Calculated properties

NiSi (Pmmn), (001) slab, thickness t = 4.7 Å by DFT-PBEsol -> work function 4.4 eV; vs lab value: NiSi (Pnma): work function 4.84 eV (approximate value)
BiSnSbS4 (R3m) by DFT (LDA) (remark: doubtful: the k-points may have missed a band edge, or a crossing of bands) -> theoretical band gap 0.5 eV
V3GeN (Cmcm), (110) surface, 8.6 Å film by DFT-PBEsol -> density of states within about 0.2 eV of the Fermi level 0.875 states/eV per atom
ZrHf3S8 (P-3m1), 2D slab, 2-layer-thick film by PBE+D3(BJ) -> electron affinity 5.3 eV